At the HSE06@PBE level, a (110) film of mercuric sulfide (roughly 12 angstroms thick) shows an ionization potential of 6.1 eV.

According to HSEsol, a (001) film of barium silver oxide BaAgO2 (slab thickness of about 9 Å, indexed in the ordered cell, Ba atoms nearest the surface replaced with Mg) has an electron affinity of 4.4 eV.

According to LDA, Sn substituting for Sb (site 3 of 4) in Ge2Sb4SeTe7 (P1) (1 in 8) (remark: doubtful: it includes the strain energy of another functional's geometry) has a substitution energy of -0.3 eV.

At the HSE06 level, boron on the carbon site (B_C) (site 6 of 6) in C6Si5Sn (P3m1) (substitution level 1/24) (remark: doubtful) shows a net spin moment of the cell of 0.000 μB and a largest spin moment on one atom of 0.109 μB.